{"compound": "substitutional F at the O site in a-InGaZnO with In:Ga:Zn = 1:3:2", "system": "charge state +1, fluoride ion, bond lengths F–Ga 1.82 Å and F–Zn 2.03 Å", "method": "r2SCAN", "remark": "a learned potential made the glass", "highest harmonic wavenumber of the defect's atoms, with the host held [cm-1]": 530, "Bader charge of that F [e]": -0.77}
{"compound": "N-terminated ε-TaN(10-11) covered with atomic bromine", "system": "surface cell area 1.12 nm²", "method": "r2SCAN+rVV10//rev-vdW-DF2", "remark": "not checked against measurements", "mean formation energy per adsorbate (7.1 per nm², against Br2(g)) [eV]": -2.61, "mean formation energy per adsorbate (8.0 per nm², against Br2(g)) [eV]": -2.36}
{"compound": "rock-salt magnesia", "system": "germanium incorporated on the magnesium sublattice (Ge_Mg), neutral charge state", "method": "HSE06", "on-site force constant of Ge (in any direction) [eV/Å²]": 11.2}
{"compound": "layered hexagonal (held flat) ZnO with Mg on 16.7% of the cation sites", "system": "clamped to the wurtzite phase's (0001) plane at +3% biaxial strain, one quasi-random Zn40Mg8O48 cell", "method": "r2SCAN", "remark": "not checked against measurements", "energy relative to the wurtzite film [meV per formula unit]": 89.5}
{"compound": "gaseous NiF(dmap)⁺", "system": "doublet, cation of: (1-dimethylamino-2-propoxo)fluoronickel", "method": "ωB97M-V//ωB97X-D3(BJ)", "electronic energy of the quartet relative to the doublet [eV]": 0.48}
{"compound": "acac adsorbed on Si-terminated CoSi2(111)", "system": "acac: acetylacetonate", "method": "optB88-vdW//rev-vdW-DF2", "remark": "the same calculation in rev-vdW-DF2 missed its lab check", "formation energy (against CH4(g), H2O(g) and H2(g)) [eV]": 4.12}
{"compound": "the reaction AlF3* → AlF2* + F* on Al/Ni-terminated NiAl(110)", "method": "r2SCAN+rVV10//rev-vdW-DF2", "remark": "the same calculation in rev-vdW-DF2 missed its lab check; no saddle was found on the path; the top lies below the separated reactants or products", "energy of the proposed path's top above the adsorbed reactant [eV]": 0.76, "energy of the proposed path's top relative to the gas-phase reactant [eV]": -1.44}
{"compound": "m-hafnia", "system": "interstitial cobalt atom (Co_i), charge 0, spin 1/2, about C1 symmetry, nucleus: Hf with 7 O at 2.04 to 2.25 Å, 4.88 Å from the atom with the most spin", "method": "DD-PBE0 on HSE06 geometries", "remark": "hardly checked against measurements for such a metal; the orbital term is left out, and may be large; the isotropic part lacks core polarization", "isotropic ¹⁷⁷Hf hyperfine coupling a [MHz]": -15.2, "axial ¹⁷⁷Hf hyperfine coupling b (A∥ = a + 2b) [MHz]": -0.52}
{"compound": "CH3NC(CH3)NCH2 on Al/Rh-terminated RhAl(110)", "method": "optB88-vdW//rev-vdW-DF2", "remark": "the same calculation in rev-vdW-DF2 missed its lab check on binding energies", "harmonic free energy of adsorption at 10 Pa (200 °C) [eV]": -1.09, "harmonic free energy of adsorption at 10 Pa (300 °C) [eV]": -0.79, "harmonic free energy of adsorption at 10 Pa (400 °C) [eV]": -0.49}
{"compound": "t-zirconium dioxide", "system": "manganese incorporated on the zirconium sublattice (Mn_Zr)", "method": "r2SCAN with HSE06 band edges", "remark": "less sure for a partly filled d or f shell; the host's gap may be too narrow; this method missed its lab check", "transition level above valence band (+1/0) [eV]": 1.29, "transition level below conduction band (+1/0) [eV]": 4.42, "transition level above valence band (0/-1) [eV]": 2.57, "transition level below conduction band (0/-1) [eV]": 3.14, "transition level above valence band (-1/-2) [eV]": 2.96, "transition level below conduction band (-1/-2) [eV]": 2.75}
{"compound": "clean Ru(0001)", "system": "ordered monolayer of the carboxylic acid C5H10O2 (R-COOH → RCOO* + ½ H2, R = butyl), Γ = 3.97 molecules nm⁻², 1/cell", "method": "BEEF-vdW on rev-vdW-DF2 geometries", "remark": "this kind of calculation missed its lab check; such changes were mostly too negative", "change in work function on coating [eV]": -1.46}
{"compound": "NbPbS2", "space_group": "#194", "system": "r2SCAN-relaxed structure", "method": "HSE06", "mean Fermi velocity [×10⁵ m/s]": 9.93}
{"compound": "the transition state of the gas-phase abstraction Ni(dmap)2 + H → Ni(CH3N(CH3)CHCH(CH3)O)(dmap) + H2", "system": "doublet path; dmap: 1-dimethylamino-2-propoxide", "method": "ωB97X-D3(BJ)", "remark": "spin-contaminated", "magnitude of the imaginary frequency [cm-1]": 1306, "total Hirshfeld charge on the first reactant's atoms [e]": 0.05, "net spin population on the first reactant's atoms": 0.59}
{"compound": "gaseous NbCl4(NCO)", "system": "name: tetrachloro(isocyanato)niobium", "method": "binary-encounter-Bethe (BEB) theory on Hartree-Fock orbitals with an ωB97M-V threshold", "remark": "not checked against measurements; Hartree-Fock's electronic state may differ from DFT's", "peak total electron-impact ionization cross section [Å²]": 19.0, "electron energy at the peak of the ionization cross section [eV]": 78}
{"compound": "gaseous TeOCl2", "system": "name: dichlorooxotellurium", "method": "ωB97M-V//ωB97X-D3(BJ)", "change in the cation's energy on relaxing from the neutral's geometry [eV]": -0.36, "change in the anion's energy on relaxing from the neutral's geometry [eV]": -1.86}
{"compound": "regular Si-Si bond site in the near-interface region of SiO2 on (001)-oriented Si0.75Ge0.25 pseudomorphically strained to Si", "system": "1.6 Å into the Si0.75Ge0.25 from interface 1, total charge 0, reaction: Si-Si + HCl → Si-Cl + H-Si", "method": "RPBE", "remark": "one path at one site in one model; not checked against measurements", "energy of the initial state relative to the neutral site alone and HCl in the gas [eV]": 1.30, "energy of the final state relative to the neutral site alone and HCl in the gas [eV]": 1.89}
{"compound": "quartz (silicon dioxide)", "space_group": "#154", "system": "zirconium incorporated on the silicon sublattice complexed with the silicon vacancy (Zr_Si–V_Si), charge 0, atom: O with 1 Si at 1.60 Å and 1 Zr at 2.07 Å, 1.7 Å from the defect", "method": "HSE06 ΔSCF on r2SCAN geometries", "remark": "such values missed their lab check", "core-level O 1s binding-energy shift (relative to the perfect crystal) [eV]": -1.94}
{"compound": "SiI3N(CH3)2(ads) → N(CH3)2(ads) + SiI3(ads) on TaSi2(10-12) with Si termination", "method": "RPBE//rev-vdW-DF2", "remark": "only an estimate, as no saddle converged; further bonds break past the saddle; the reactant is unbound in this method, so this means little", "activation barrier from the adsorbed reactant [eV]": 0.22}
{"compound": "low-density a-InGaZnO4 (ρ = 4.75 g/cm³)", "system": "In atom (bonded to 4 O at 2.06 to 2.12 Å), quenched, defect-free, sample ID 8", "method": "HSE06 on r2SCAN geometries", "remark": "such values missed their lab check, which had only other elements; a learned potential made the glass", "quadrupole coupling C_Q of ¹¹⁵In [MHz]": -221}
{"compound": "gas-phase ion-pair formation e⁻ + SnMe3F → SnMe3⁺ + F⁻ + e⁻", "method": "PBE0-D3(BJ)//ωB97X-D3(BJ)", "remark": "not checked against measurements", "thermochemical threshold energy at 0 K [eV]": 8.26}
{"compound": "the reaction MoO(OH)* → MoO2* + H* on Mo/Si-terminated tetragonal MoSi2(110)", "method": "RPBE//rev-vdW-DF2", "activation barrier from the adsorbed reactant [eV]": 0.91}
{"compound": "CHCHCCCHC adsorbed on the Ir(211) surface", "method": "RPBE//rev-vdW-DF2", "remark": "the same calculation in rev-vdW-DF2 missed its lab check", "formation energy (against CH4(g) and H2(g)) [eV]": 7.82}
{"compound": "Si0.5Ge0.5(100)(2×1) with one Cl per dimer atom", "system": "etch step Cl2(g) → Cl (near the surface, with no covalent bond to it) + Cl (on a further Si), with none of the surface's bonds parted (the first reaction of Cl2 near the Si-Si back bond of (*Si)SiCl3; once the site has reacted with 2 Cl2), 1.22 nm² surface cell", "method": "transition-state theory on HSE06-D3(BJ)//r2SCAN+rVV10", "remark": "r2SCAN+rVV10 missed its lab check on barriers; a higher saddle may lie on the way; a lower path may exist; another bond may react more easily; includes the strain of a crowded layer; one random arrangement of the alloy", "log10 of the rate of crossing the barrier in s⁻¹ (from the gas at 1 Torr, per free site, 25 °C)": -17.6, "log10 of the rate of crossing the barrier in s⁻¹ (from the gas at 1 Torr, per free site, 250 °C)": -9.1, "log10 of the rate of crossing the barrier in s⁻¹ (from the gas at 1 Torr, per free site, 600 °C)": -4.4, "log10 of the rate constant of crossing the barrier in s⁻¹ (from the adsorbed state, 25 °C)": -11.6, "log10 of the rate constant of crossing the barrier in s⁻¹ (from the adsorbed state, 250 °C)": -1.7}
{"compound": "amorphous Si3N4 with 4.3 NH2 and 4.3 NH per nm²", "system": "reaction [C2H3O2]* + MoCl5 → Cl* + [C2H3O2]MoCl4 at a full inhibitor layer of acetic acid (bound by AcOH + NH2* → C2H3O2* + NH3; 4.3 per nm²), 1.16 nm² cell", "method": "r2SCAN+rVV10", "remark": "not checked against measurements; an unconfirmed saddle; its edge-sharing tetrahedra may be unusually reactive; one patch of a glass that a learned potential made; the slab has a lower form", "transition-state energy (relative to the separated reactants) [eV]": 1.18, "activation barrier (from the adsorbed state) [eV]": 2.04}
{"compound": "electron-impact cracking of MoOCl(NH2) gas to MoO(NH2)⁺ + Cl + 2e⁻", "method": "CCSD(T)//ωB97X-D3(BJ)", "remark": "not checked against measurements; some of this molecule's thresholds have a large triples correction; a ground state's spin is unsure", "thermochemical threshold energy at 0 K [eV]": 12.05}
{"compound": "Al2O3 on GaAs(001) (As-term.)", "system": "model's 5 As atoms bonded to two Ga and one Al in the GaAs in a stack", "method": "PBEsol on HSE06 geometries", "remark": "atoms' shifts narrowly missed their lab check; one small model of the interface", "mean initial-state As 3d binding-energy shift (relative to the mean line inside the GaAs) [eV]": -0.63, "lowest initial-state As 3d binding-energy shift (relative to the mean line inside the GaAs) [eV]": -0.78, "highest initial-state As 3d binding-energy shift (relative to the mean line inside the GaAs) [eV]": -0.43}
{"compound": "Pt(111) with 0.9 F per nm² on its terrace", "system": "etch step *PtF + *F → PtF2(g) (the Pt is an adatom, and takes F from the terrace), 1.07 nm² cell", "method": "rev-vdW-DF2//r2SCAN+rVV10", "remark": "not checked against measurements; its electronic state is in doubt; the open-shell product is less sure", "overall barrier (largest rise from any state to a later one, desorption included) [eV]": 2.66}
{"compound": "amorphous Al3O3N", "system": "reaction Al-O + H2O → Al-OH + H-O of one molecule with one Al-O bond, at one 1.84 Å bond picked as typical, with the attacked Al bonded to 3 O and 1 N, and the leaving O to 3 Al at angles of 112° and 141° to the bond", "method": "PBE0-D3(BJ) on r2SCAN+rVV10 geometries", "remark": "a learned potential made the glass", "computed gap of the cell at Γ (before the molecule comes) [eV]": 5.61}
{"compound": "4H-silicon carbide", "system": "interstitial nickel atom (Ni_i), 4H polytype, charge state +1, S = 1/2, approximately Cs symmetry", "method": "HSE06", "net spin on all the C atoms [electrons]": 0.32, "net spin on all the Ni atoms [electrons]": 0.64, "net spin on all the Si atoms [electrons]": 0.04}
{"compound": "Al", "space_group": "Fm-3m", "system": "jump of one solute Cr atom into a neighboring Al vacancy, 2.83 Å jump with fractional vector 0, 0.5, 0.5", "method": "r2SCAN", "remark": "not checked against measurements", "energy barrier [eV]": 1.16}
{"compound": "an O vacancy near the interface of amorphous Al2O3 on amorphous InGaZnO4", "system": "6.4 Å into the amorphous InGaZnO4 from interface 1, total charge +1, reaction: H in the O vacancy → the vacancy + H on a nearby anion", "method": "HISS + transition-state theory with a kT/h prefactor", "remark": "one path at one site in one model; an end point may not be fully relaxed; may include a change elsewhere in the stack; the path dips below its start; not checked against measurements", "log10 of the zero-point-corrected forward rate per second (at 125 °C)": -1.6, "log10 of the zero-point-corrected forward rate per second (at 400 °C)": 4.6}
{"compound": "Co2YB2", "space_group": "#139", "system": "(100) single crystal, transport along [010], fully diffuse surface scattering (p = 0)", "method": "r2SCAN + a Boltzmann size-effect model", "remark": "not checked against measurements; its bulk resistivity comes from a calculation that missed its lab check", "square-wire resistivity at 295 K (5 nm wide) [μΩ cm]": 53.9, "square-wire resistivity at 295 K (10 nm wide) [μΩ cm]": 33.6, "square-wire resistivity at 295 K (20 nm wide) [μΩ cm]": 23.4}